| Crystal | Space group | System | Functional | Remark | Result |
|---|---|---|---|---|---|
| tetragonal BaAgS2 | P4/mmm | - | r2SCAN+rVV10 | - | visible transmittance T_vis at a film thickness of 10 nm 75 % |
| tetragonal Ni2AuGa | P4/mmm | - | r2SCAN | - | Au quadrupolar coupling constant C_Q (absolute value) 219 MHz; highest pure quadrupole resonance frequency of gold 110 MHz |
| tetragonal Al4CON2 | I-42m | - | r2SCAN | signs depend on the cell's orientation | nonlinear optical coefficient d14 -0.48 pm/V |
| orthorhombic NiPt2 | Pnma | - | r2SCAN with spin–orbit coupling | - | magnetic anisotropy energy density 2.27 MJ/m³; magnetic anisotropy energy (MAE) 0.60 meV per magnetic atom; magnetocrystalline anisotropy field μ₀H_A 13 T; hardness parameter κ 3.74; theoretical maximum energy product 40 kJ/m³ |
| orthorhombic Sr2MnGaO5 | Ima2 | - | r2SCAN | - | Néel temperature T_N 148 K; T_ord (mean field) 227 K; Weiss temperature θ_W -224 K; energy span of the magnon dispersion 33 meV; maximum magnon velocity v_max 14 km s⁻¹; lowest magnon velocity 9.0 km s⁻¹ |
| La4N2Se3 | C2/c | As on Se's site, site 8f at 0.12 0.13 0.54, in the growth that favours it most | r2SCAN+rVV10 with HSE06 band edges | - | defect formation energy at the valence band maximum (q = 0) 1.29 eV |
| Eu2Ta2O7 | Cmcm | - | r2SCAN+U | - | Weiss temperature θ_W 2.1 K |
| Bi3AsS6 | P21/m | - | r2SCAN with spin–orbit coupling | The undoped crystal's own electrons and holes change the coefficient by 10 μV/K or more up to 10¹⁸ per cm³ at 600 K and up to 10²⁰ at 900 K, and the second set's often at heavier doping and lower temperature too. Those values, of which some even have their sign reversed, hang on the gap, and on giving electrons and holes the same relaxation time. r2SCAN usually makes a gap too narrow. HSE06 gives these bands a gap of 0.95 eV | Seebeck coefficient S of the undoped material at room temperature -658 μV K⁻¹ |